DFT results

hexagonal Pd2Si (space group P-62m, No. 189), F_{i} diffusion, in the fastest direction, along [001] | r2SCAN+rVV10 + harmonic transition-state theory on rescaled r2SCAN geometries and vibrations (remark: not checked against measurements) | log10 diffusivity (m²/s, T = 100 °C) -25.0 | log10 diffusivity (m²/s, T = 400 °C) -16.7 | log10 diffusivity (m²/s, T = 800 °C) -12.8 | effective activation energy of diffusivity, −k_B d(ln D)/d(1/T), at 400 °C 1.38 eV | base-10 logarithm of the Arrhenius prefactor for diffusion in m²/s at 400 °C -6.3
hexagonal TaN (space group P-6m2, No. 187), O_{i} diffusion, in the slowest direction, within the (001) plane | r2SCAN+rVV10 + harmonic transition-state theory on rescaled r2SCAN geometries and vibrations (remark: not checked against measurements; a lower path may have been missed; most of the impurity would be trapped at vacancies, so a measured diffusivity would be lower) | log10 diffusivity (m²/s, T = 100 °C) -73.1 | log10 diffusivity (m²/s, T = 400 °C) -43.0 | log10 diffusivity (m²/s, T = 800 °C) -29.1 | effective activation energy of diffusivity, −k_B d(ln D)/d(1/T), at 400 °C 5.01 eV | base-10 logarithm of the Arrhenius prefactor for diffusion in m²/s at 400 °C -5.6